Calculated properties

Ga substituting for Ge in TaGe2 (space group P3212) (1 in 18) was studied in HSE, where its substitutional energy equals -0.3 eV.

Within r²SCAN, In substituting for Ga (next to 4 N) in Ga2AlN2P (space group P3m1) (1 in 8) is found to have a substitutional energy of 0.8 eV.

Within optB88-vdW, Mo replacing Nb (Mo_Nb) (site 3 of 3) in HfNb3CN2 (space group C2, monoclinic) (substitution level 1/15) (remark: doubtful: it includes the strain energy of another functional's geometry) is found to have a substitutional energy of 0.9 eV.

Ir replacing Rh (Ir_Rh) in RhAl3 (space group P42/mnm, tetragonal) (substitution level 1/8) was studied in DFT-LDA (remark: doubtful: it includes the strain energy of another functional's geometry), where its substitutional energy equals 0.1 eV.

In substituting for Sc (site 1 of 2) in Y3ScO6 (space group R-3) (1 in 4) was studied in r²SCAN+rVV10, where its substitutional energy equals 5.3 eV.

Within rev-vdW-DF2, Sr replacing Ca (Sr_Ca) in CaIr2Sn2 (space group Cmme, orthorhombic) (substitution level 1/6) (remark: doubtful: it includes the strain energy of another functional's geometry) is found to have a substitutional energy of -0.1 eV.

Ru replacing Mo (Ru_Mo) in Mo2GaC MAX phase (space group P63/mmc, hexagonal) (substitution level 1/16) was studied in optB88-vdW (remark: doubtful: it includes the strain energy of another functional's geometry), where its substitutional energy equals 0.8 eV.

Ti substituting for Si in Ta2Si (space group I4/mcm) (1 in 8) was studied in GGA-PBEsol, where its substitutional energy equals 3.1 eV.

Within r²SCAN, Fe replacing Si (Fe_Si) in Ir2Si (space group Pnma, orthorhombic) (substitution level 1/8) is found to have a substitutional energy of 1.5 eV.

Within GGA-PBEsol, Bi replacing Ge (Bi_Ge) (site 2 of 7) in Ge7SSe3Te3 (space group Cm, monoclinic) (substitution level 1/28) is found to have a substitutional energy of 0.6 eV.

Within SOGGA11, Re replacing Hf (Re_Hf) in Hf2Ge (space group I4/mcm, tetragonal) (substitution level 1/16) (remark: doubtful: it includes the strain energy of another functional's geometry) is found to have a substitutional energy of 1.5 eV.

Within GGA-PBEsol, Te replacing As (Te_As) (site 2 of 3) in Ga5Al2PAs6 (space group I-4m2, tetragonal) (substitution level 1/12) (remark: doubtful) is found to have a substitutional energy of 1.1 eV.

Within GGA-PBEsol, Zn substituting for Pd in Nb2Pd4InGa (space group Pmmm) (1 in 16) is found to have a substitutional energy of 0.9 eV.

Within DFT-LDA, Cl at a substitutional site (Cl_P) in black phosphorus (space group Cmce, orthorhombic) (substitution level 1/24) (remark: doubtful: it includes the strain energy of another functional's geometry) is found to have a substitutional energy of 0.9 eV.

Na replacing Zr (Na_Zr) in ZrTiSn (space group P4/nmm, tetragonal) (substitution level 1/8) was studied in PET-MAD-S 1.6 (machine-learned potential), where its substitutional energy equals 1.7 eV.

Within GGA-PBEsol, Ag replacing Ni (Ag_Ni) in MgNi2 (space group Fd-3m, cubic) (substitution level 1/16) is found to have a substitutional energy of 0.7 eV.

Within r²SCAN, Hg replacing Ga (Hg_Ga) (site 1 of 3) in Sr2NiZn3Ga4 (space group C222, orthorhombic) (substitution level 1/12) is found to have a substitutional energy of 0.3 eV.

O replacing N (O_N) (site 3 of 6) in In2Al2N3Sb (space group Pm, monoclinic) (substitution level 1/12) was studied in MACE-MPA-0 (machine-learned potential), where its substitutional energy equals -2.6 eV.

Within r²SCAN, Mo replacing Ti (Mo_Ti) in TiRu3RhAl3 (space group P4mm, tetragonal) (substitution level 1/4) (remark: doubtful) is found to have a substitutional energy of 2.0 eV.

As replacing Si (As_Si) in Ir3NiSi2 (space group P-4m2, tetragonal) (substitution level 1/8) was studied in r²SCAN, where its substitutional energy equals 1.2 eV.

P replacing N (P_N) (site 5 of 6) in Zn3Al2Zr3N8 (space group Cm, monoclinic) (substitution level 1/16) was studied in PET-OMat-S (machine-learned potential), where its substitutional energy equals 0.8 eV.

Within r²SCAN+SOC, Hf substituting for Sc (10-fold site) in Sc3Pd2 (space group R-3) (1 in 18) is found to have a substitutional energy of 0.6 eV.

Al replacing Sn (Al_Sn) (14-fold site) in Nb4Sn3 (space group I4/mmm, tetragonal) (substitution level 1/15) was studied in GGA-PBEsol (remark: doubtful), where its substitutional energy equals -0.2 eV.

Within MACE-MPA-0 (machine-learned potential), P replacing O (P_O) (site 1 of 4) in La3ScO6 (space group Cmc21, orthorhombic) (substitution level 1/24) is found to have a substitutional energy of 6.4 eV.

Within DFT-LDA, As substituting for Se (site 2 of 3) in Pb6Se5Te (space group Pmmm) (1 in 20) (remark: doubtful: it includes the strain energy of another functional's geometry) is found to have a substitutional energy of 1.2 eV.

Within r²SCAN, Pb replacing In (Pb_In) (site 2 of 5) in In5GaP4Sb2 (space group Cm, monoclinic) (substitution level 1/15) is found to have a substitutional energy of 1.5 eV.

Within HSE, Ge replacing Ga (Ge_Ga) (next to 2 As and 2 P) in Ga3Al4PAs6 (space group Cm, monoclinic) (substitution level 1/6) (remark: doubtful: it includes the strain energy of another functional's geometry) is found to have a substitutional energy of 1.8 eV.

Lu replacing Ba (Lu_Ba) in B8 barium oxide (substitution level 1/18) was studied in vdW-DF2 (remark: doubtful), where its substitutional energy equals 0.3 eV.

Within MACE-MPA-0 (machine-learned potential), Fe replacing Pd (Fe_Pd) (site 3 of 4) in HfPd9Zn2 (space group P4/mmm, tetragonal) (substitution level 1/18) is found to have a substitutional energy of 0.1 eV.

Within r²SCAN+rVV10, Co replacing Ni (Co_Ni) (12-fold site) in Ni5InP (space group P4/mmm, tetragonal) (substitution level 1/20) is found to have a substitutional energy of 0.9 eV.

Within HSE, Ga replacing Cu (Ga_Cu) (site 3 of 3) in AgCu3Zn4 (space group P4/mmm, tetragonal) (substitution level 1/12) (remark: doubtful: it includes the strain energy of another functional's geometry) is found to have a substitutional energy of 0.4 eV.

Co replacing Mg (Co_Mg) in magnesium cyanamide (space group R-3m, rhombohedral) (substitution level 1/16) was studied in GGA-PBEsol (remark: doubtful: two programs disagree under PBEsol), where its substitutional energy equals 4.2 eV.